dissociation of adsorbed CH3Br into CH3* and Br* on Si-terminated C54 TiSi2(111); rev-vdW-DF2; C-Br distance in the transition state (breaking bond) 2.59 Å; magnitude of the transition state's imaginary frequency (rigid slab) 291 cm-1; net Bader charge on the adsorbate in the transition state -0.43 e; zero-point correction to the forward barrier -0.08 eV
the reaction CH3Br* → CH3* + Br* on Si-terminated tetragonal MoSi2(112); rev-vdW-DF2; C-Br distance in the transition state (breaking bond) 2.39 Å; magnitude of the transition state's imaginary frequency (rigid slab) 332 cm-1; net Bader charge on the adsorbate in the transition state -0.23 e; zero-point correction to the forward barrier -0.05 eV
the reaction CH3Br* → CH3* + Br* on Si-terminated TiSi(210) (axes b < c < a); rev-vdW-DF2; C-Br distance in the transition state (breaking bond) 2.51 Å; magnitude of the transition state's imaginary frequency (rigid slab) 337 cm-1; net Bader charge on the adsorbate in the transition state -0.38 e; zero-point correction to the forward barrier -0.07 eV